When AlSeCl (Pnnm) is calculated with r2SCAN+rVV10, the energy barrier for interlayer sliding is 0.00 meV/Å^2 and the interlayer sliding barrier (at the harder gap if there are two) is 0.00 meV/Å^2.